DFT results

Task: estimate the r2SCAN+rVV10 result for YC (P-6m2).
Answer: magnetization M 0.05 μ_B/atom

Q: What does DFT (r2SCAN) give for AgCoGe2Sn (Pmmn)?
A: The formation energy per atom is 0.07 eV atom⁻¹.